First-principles data

pristine tungsten (110) substrate, C atom (bonded to H, 2 C and Mo; C-C 1.39 to 1.42 Å, C-Mo 2.42 Å; one of 5 alike) of intact adsorbed Mo(C6H6)2, coverage = 0.88/nm2 | r2SCAN ΔSCF on r2SCAN+rVV10 geometries (remark: not checked against measurements; partly dissociated, with a bond stretched by over 18%; a charge-transfer final state, so the main line may lie higher) | core-level C 1s binding-energy shift (relative to C bonded to H, 2 C and Mo in gaseous Mo(C6H6)2, after adding the adsorbate-free surface's work function): 0.03 eV | final-state (screening) part of the C 1s shift (relative to C bonded to H, 2 C and Mo in gaseous Mo(C6H6)2, after adding the adsorbate-free surface's work function): -2.14 eV
α-cristobalite SiO2(101) with 4.9 single silanols per nm², C atom (in C4FeO4; bonded to O and Fe; one of 4 alike) of the adsorbed product of the step Fe(CO)5 → Fe(CO)4* + CO, coverage 0.61 per nm² | PBEsol ΔSCF on r2SCAN+rVV10 geometries (remark: not checked against measurements; the product may have lower forms; less sure, as electrons probably drifted into a level that the hole pulls down) | core-level C 1s binding-energy shift (relative to C bonded to O and Fe in gaseous Fe(CO)5, a mean over 5 such atoms): -1.50 eV
pristine molybdenum (110) substrate, C atom (bonded to H and 2 C, and to 2 Mo of the surface) of intact adsorbed Mo(C6H6)2, coverage = 0.89/nm2 | PBEsol ΔSCF on r2SCAN+rVV10 geometries (remark: not checked against measurements; partly dissociated, with a bond stretched by over 18%) | core-level C 1s binding-energy shift (relative to C bonded to H, 2 C and Mo in gaseous Mo(C6H6)2, after adding the adsorbate-free surface's work function): -0.66 eV
pristine TiN(100), C atom (bonded to 3 H and Si; one of 2 alike) of intact adsorbed SiMe2Cl2, coverage = 0.86/nm2 | PBEsol ΔSCF on r2SCAN+rVV10 geometries (remark: not checked against measurements; partly dissociated, with a bond stretched by over 18%; at best metastable, as a reacted form is lower) | core-level C 1s binding-energy shift (relative to C bonded to 3 H and Si in gaseous SiMe2Cl2, after adding the adsorbate-free surface's work function): -2.71 eV
Si0.5Ge0.5(100)-p(2×2) (clean, asymmetric-dimer model), C atom (in C2H5Zn; bonded to 2 H, C and Zn) of reacted ZnEt2 (split into C2H5Zn (on Ge) and C2H5 (on Si)), coverage = 0.82/nm2 | r2SCAN ΔSCF on r2SCAN+rVV10 geometries (remark: not checked against measurements; one random arrangement of the alloy; other products may be lower) | core-level binding-energy shift of C 1s with respect to C bonded to 2 H, C and Zn in ZnEt2 vapor: -0.67 eV | initial-state C 1s CLS relative to C bonded to 2 H, C and Zn in gas-phase DEZn: 1.02 eV | final-state (screening) part of the C 1s shift (relative to C bonded to 2 H, C and Zn in gaseous ZnEt2): -1.69 eV
amorphous Al2O3 surface with OH at an areal density of 7.2 nm⁻², C atom (in a molecule with no bond to the surface; bonded to H, 2 C and Pt; one of 4 alike) of intact adsorbed Pt(MeCp)Me3, coverage = 0.90/nm2 | HSE06 ΔSCF on r2SCAN+rVV10 geometries (remark: not checked against measurements; one small patch, and a learned potential made the glass; the surface is metastable, as it has a lower form) | core-level C 1s binding-energy shift (relative to C bonded to H, 2 C and Pt in gaseous Pt(MeCp)Me3, a mean over 4 such atoms): -0.79 eV
4H-SiC, (B_Si + As_Si) complex, 4H polytype, charge 0, on the Si site with 4 C at 1.88 to 1.89 Å and the Si site with 4 C at 1.89 to 1.90 Å, atom: C with 1 B at 1.77 Å, 2 Si at 1.90 to 1.91 Å and 1 As at 1.93 Å, 1.8 Å from the defect | PBEsol ΔSCF on r2SCAN geometries (remark: such values missed their lab check) | C 1s binding energy shift with respect to the corresponding site in the pristine bulk: 0.55 eV | C 1s binding energy minus its site-averaged value in the defect-free lattice: 0.57 eV
(2×2)-O/Ru(0001) (0.25 ML, hcp hollow), C atom (bonded to 3 H and C) of intact adsorbed BuPO3H2, coverage = 0.57/nm2 | RPBE ΔSCF on r2SCAN+rVV10 geometries (remark: not checked against measurements) | core-level C 1s binding-energy shift (relative to C bonded to 3 H and C in gaseous BuPO3H2, after adding the adsorbate-free surface's work function): -1.33 eV
fluorinated monoclinic HfO2(-111) with a surface F density of 18.3 × 10¹⁴ cm⁻², C atom (bonded to 2 H, O and C; C-O 1.46 Å, C-C 1.50 Å) of intact adsorbed Si(OEt)4, coverage = 0.76/nm2 | r2SCAN ΔSCF on r2SCAN+rVV10 geometries (remark: not checked against measurements; the surface is metastable, as it has a lower form; a bond of the surface opens) | ΔE_B(C 1s) relative to gas-phase tetraethyl orthosilicate (C bonded to 2 H, O and C): 0.88 eV | initial-state part of the C 1s shift (relative to C bonded to 2 H, O and C in gaseous Si(OEt)4): 1.76 eV | final-state (screening) part of the C 1s shift (relative to C bonded to 2 H, O and C in gaseous Si(OEt)4): -0.88 eV
β-Si3N4(0001) surface with 6.0 NH2 and 6.0 NH groups per nm², C atom (in a molecule with no bond to the surface; bonded to N and 3 C; one of 2 alike) of intact adsorbed W(NtBu)2(NMe2)2, coverage = 0.67/nm2 | r2SCAN ΔSCF on r2SCAN+rVV10 geometries (remark: not checked against measurements) | core-level C 1s binding-energy shift (relative to C bonded to N and 3 C in gaseous W(NtBu)2(NMe2)2): -0.77 eV | initial-state part of the C 1s shift (relative to C bonded to N and 3 C in gaseous W(NtBu)2(NMe2)2): -0.08 eV | final-state (screening) part of the C 1s shift (relative to C bonded to N and 3 C in gaseous W(NtBu)2(NMe2)2): -0.69 eV
h-BN, (Mg_B + C_N) complex, at the measured lattice, charge 0, atom: C with 2 B at 1.47 Å and 1 Mg at 2.11 Å, part of the defect | HSE06 ΔSCF on r2SCAN geometries (remark: such values missed their lab check) | C 1s BE shift referenced to the carbon-on-nitrogen defect with charge -1: 4.12 eV
β-phase Ga2O3 (010) facet with a hydroxyl layer of 5.8 terminally bound and 5.8 bridge-bonded OH per nm², C atom (in C2H5Ga; bonded to 2 H, C and Ga) of the adsorbed product of the step O-H* + O-GaEt2* → (O)2GaEt* + C2H6 (earlier: GaEt3 binds at O-H and loses Et as C2H6), coverage = 0.73/nm2 | r2SCAN ΔSCF on r2SCAN+rVV10 geometries (remark: not checked against measurements; the product may have lower forms) | core-level C 1s binding-energy shift relative to C bonded to 2 H, C and Ga in gaseous GaEt3: -0.90 eV | ΔBE_initial(C 1s) vs C bonded to 2 H, C and Ga in gas-phase GaEt3: -0.06 eV | final-state (screening) part of the C 1s shift (relative to C bonded to 2 H, C and Ga in gaseous GaEt3): -0.84 eV
bare Cu(110), C atom (in C6H5CoO; bonded to O and Co, and to 2 Cu of the surface) of the adsorbed product of the step CoCp(CO)2 → Co(C5H5)(CO)* + CO*, coverage 0.93 per nm² | RPBE ΔSCF on r2SCAN+rVV10 geometries (remark: not checked against measurements; the product may have lower forms) | C 1s CLS (ref. C bonded to O and Co in gaseous Co(C5H5)(CO)2, work function of the adsorbate-free surface added): -2.71 eV
Si(100)-(2×1), with one OH and one H on each dimer, and every OH on the same side of the row, C atom (in a molecule with no bond to the surface; bonded to H, O and C) of intact adsorbed benzaldehyde, coverage 0.85 per nm² | PBEsol ΔSCF on r2SCAN+rVV10 geometries (remark: not checked against measurements; the surface is metastable, as it has a lower form; at best metastable, as a reacted form is lower; less sure, as electrons probably drifted into a level that the hole pulls down; a charge-transfer final state, so the main line may lie higher) | core-level C 1s binding-energy shift (relative to C bonded to H, O and C in gaseous benzaldehyde): -1.84 eV
bare NiSi(010), in the setting Pnma, whose b is the shortest axis, C atom (bonded to 3 H and Al, and to Ni of the surface) of intact adsorbed AlMe2(OiPr), coverage 0.44 per nm² | PBEsol ΔSCF on r2SCAN+rVV10 geometries (remark: not checked against measurements; the thin slab distorts; the surface is metastable, as it has a lower form; at best metastable, as a reacted form is lower) | C 1s core-level shift vs. C bonded to 3 H and Al in gaseous AlMe2(OiPr) (adsorbate-free surface work function added): -1.20 eV
pristine AlN(10-10), C atom (in C6H16NSi; bonded to 3 H and C; C-C 1.54 Å; one of 3 alike) of reacted SiH3(NiPr2) (split into C6H16NSi (on Al and N) and H (on Al)), coverage = 1.08/nm2 | r2SCAN ΔSCF on r2SCAN+rVV10 geometries (remark: not checked against measurements; other products may be lower) | C 1s core-electron binding energy shift (ΔCEBE) relative to C bound to 3 H and C in an isolated SiH3(NiPr2) molecule: 0.05 eV | ΔBE_initial-state(C 1s) vs. C bonded to 3 H and C in SiH3(NiPr2)(g): 1.63 eV | C 1s BE shift due to final-state effects (ref. C bound to 3 H and C in SiH3(NiPr2) vapour): -1.58 eV
distorted, bare (100) slab of cubic TaN, C atom (bonded to 3 H and C; one of 4 alike) of intact adsorbed Si(OEt)4, coverage = 0.65/nm2 | r2SCAN ΔSCF on r2SCAN+rVV10 geometries (remark: not checked against measurements; the thin slab distorts; the surface is metastable, as it has a lower form; the slab is probably too thin, so it may be 0.4 eV off; the hole is probably overscreened in this small cell) | core-level C 1s binding-energy shift (relative to C bonded to 3 H and C in gaseous Si(OEt)4, after adding the adsorbate-free surface's work function): -1.11 eV | final-state (screening) part of the C 1s shift (relative to C bonded to 3 H and C in gaseous Si(OEt)4, after adding the adsorbate-free surface's work function): -2.00 eV
hydroxyl-covered anatase TiO2(001) with a terminal OH density of 4.7 × 10¹⁴ cm⁻², C atom (bonded to H, O and C, and to O of the surface) of intact adsorbed butanal, coverage = 0.78/nm2 | HSE06 ΔSCF on r2SCAN+rVV10 geometries (remark: not checked against measurements; the real surface's full reconstruction is left out; at best metastable, as a reacted form is lower; a bond of the surface opens) | core-level C 1s binding-energy shift (relative to C bonded to H, O and C in gaseous butanal): 0.09 eV
SiO2/4H-SiC stack with (0001) and (000-1) interfaces, C atom (bonded to 1 H at 1.09 Å and 3 Si at 1.86 to 1.87 Å; bonded to the added H; 3.9 Å into the 4H-SiC from the interface at the Si face (0001) of 4H-SiC) at a Si vacancy with added 3 H (charge -1; 3.4 Å into the 4H-SiC from the interface at the Si face (0001) of 4H-SiC) in a stack | PBEsol ΔSCF on HSE06 geometries (remark: atoms' shifts narrowly missed their lab check; one small model of the interface) | E_B(C 1s) − ⟨E_B⟩(C 1s inside defect-free 4H-SiC): -0.47 eV | ΔE_init(C 1s) relative to the mean binding energy inside defect-free 4H-SiC: -0.74 eV | final-state term of ΔBE(C 1s) vs. avg. BE inside defect-free 4H-SiC: 0.27 eV